Compound & Space group & Case & Theory & Remark & Result \\
\hline
rhombohedral Sn$_2$Ge$_3$Se$_2$Te$_3$ & R3m & (11$\bar{2}$0) face, slab thickness = 6.3 Å & HISS & doubtful: it includes the strain energy of another functional's geometry & surface energy 0.3 J/m² \\
hexagonal UPdSn & P6$_3$/mmc & (10$\bar{1}$0) face, slab thickness = 8.5 Å & hybrid DFT (HSE06) & - & work function 4.7 eV \\
orthorhombic CaMgGe & Pnma & (100) face, slab thickness = 14.8 Å & DFT (r2SCAN) & - & surface energy 0.9 J/m² \\
tetragonal Hf$_3$Zr$_2$N$_5$ & I4/mmm & oxygen substitutional on nitrogen (next to 1 Hf and 5 Zr), site fraction 1/25 & MACE-MPA-0 (machine-learned potential) & - & substitution energy -1.4 eV \\
orthorhombic CoPd$_5$ & Cmmm & - & MEAM (force field) & - & bulk modulus 233 GPa \\
trigonal Zr$_3$SSe$_5$ & P31m & two-dimensional crystal, 2 ML & DFT (LDA) & - & electron affinity 5.5 eV \\
hexagonal HfNbN$_2$ & P$\bar{6}$m2 & carbon substitutional on nitrogen (next to 3 Hf and 3 Nb), site fraction 1/24 & DFT-PBEsol & - & density of states within about 0.4 eV of the Fermi level 0.295 states/eV per atom \\
In3AlAs4 & Cm & neutral In-on-As antisite (site 4 of 8), 48-atom cell & DFT (r2SCAN) & doubtful: the moment doesn't fit the electron count, so bands are partly filled on this k-mesh & net spin moment of the cell 0.667 μB; largest spin moment on one atom 0.089 μB \\
orthorhombic W$_2$Cr & Cmcm & (001) face, slab thickness = 10.9 Å & MS-PBEl & doubtful: it includes the strain energy of another functional's geometry & surface energy 3.4 J/m² \\
purple plague (AuAl2) & Fm-3m & Sn substituting for Al, 1 in 16 & PBEsol+D3 & - & density of states within about 0.4 eV of the Fermi level 0.271 states/eV per atom \\
tetragonal Sc$_4$FeRh$_3$ & I4/mmm & - & DFT-PBEsol & - & lattice constant a 4.465 Å; lattice constant c 12.62 Å; density 7.190 g/cm³; mean distance to the nearest neighbour 2.721 Å; shortest distance between two atoms 2.713 Å \\
orthorhombic Ti$_4$VMo & Amm2 & - & PET-OMat-S (machine-learned potential) & - & highest zone-centre vibration of the computed cell 237.2 cm⁻¹ \\
orthorhombic FePd$_3$Cu & Cmcm & - & DFT-PBEsol & - & formation energy -0.1 eV per atom \\
B2 MnPd & Pm$\bar{3}$m & tin substitutional on palladium, site fraction 1/16 & PET-OMat-S (machine-learned potential) & not the ground state & substitution energy 1.0 eV \\
Co$_3$PtPd$_2$ & - & (100)-oriented slab, thickness ≈ 11 Å, indices referred to the ordered cell, Ir substituted for the outermost Pd & HISS & - & density of states within about 0.2 eV of the Fermi level 0.232 states/eV per atom; spin polarisation near the Fermi level 8.81 %; largest spin moment on one atom 2.478 μB \\
monoclinic Sc$_4$S$_5$Se & C2/m & (010) face, slab thickness = 3.7 Å & N12-SX & doubtful: it includes the strain energy of another functional's geometry & surface energy 0.6 J/m² \\
cubic Sc$_6$Si$_2$C & Fm$\bar{3}$m & - & hybrid DFT (HSE06) & - & density of states within about 0.2 eV of the Fermi level 0.808 states/eV per atom \\
H2MnOCl2 & Pnma & (100) surface, 13.3 Å film & N12 & - & magnetic moment 0.8 μB per atom \\
KFeMo2O8 & P-3m1 & neutral O vacancy (1-fold site), 36-atom cell & DFT (r2SCAN) & - & largest spin moment on one atom 3.937 μB \\
rhombohedral SrNiAl$_2$ & R$\bar{3}$m & (11$\bar{2}$0) face, slab thickness = 10.4 Å & DFT (r2SCAN) & - & surface energy 1.1 J/m² \\
NiCo2Te4 & I41/amd & neutral Co-on-Ni antisite, 28-atom cell, from the pure elements & DFT-PBEsol & doubtful: it relaxed to a cell whose proportions differ from the given one's by over 8% & formation energy 0.5 eV \\
orthorhombic CuNi$_3$O$_4$ & Fmmm & - & DFT-PBEsol & - & volume 10 Å³ per atom \\
CuAlSTe & Cc & Se substituting for Te, 1 in 10 & DFT-PBEsol & - & substitution energy -0.6 eV \\
Cs2As2P & Fmmm & - & PET-OMat-S (machine-learned potential) & - & shear modulus (Hill average) 6.82 GPa; Young's modulus (Hill average) 17.36 GPa; highest zone-centre vibration of the computed cell 376.2 cm⁻¹; Poisson's ratio (Hill average) 0.272; longitudinal speed of sound in a polycrystal 2.455 km/s; transverse speed of sound in a polycrystal 1.374 km/s \\